Computed values

Q: What does r²SCAN+SOC give for a neutral vacant Pd site (site 2 of 5) in HfPd14Ag (P4/mmm, #123) (32-atom supercell)?
A: The density of states within about 0.4 eV of the Fermi energy is 1.027 states/eV per atom.

Task: estimate the DFT (LDA) result for Co substituting for Ni in NiHfP2 (P4/nmm) (1 in 8).
Answer: density of states within about 0.4 eV of the Fermi energy 0.490 states/eV per atom, spin polarisation near the Fermi level -9.39 %, net spin magnetic moment per cell 1.487 Bohr magnetons and largest atomic spin magnetic moment 0.680 Bohr magnetons

Q: What does MS-B86bl give for HfFePd6 (P63/mmc, #194)?
A: The density of states within about 0.4 eV of the Fermi energy is 0.562 states/eV per atom, the spin polarisation near the Fermi level is -21.04 % and the largest atomic spin magnetic moment is 3.536 Bohr magnetons.

Q: What does r²SCAN+rVV10 give for NiCu3Al2 (P3m1, #156) (remark: doubtful: a missing or small moment may come from starting with too little spin, or none)?
A: The density of states within about 0.4 eV of the Fermi energy is 0.494 states/eV per atom.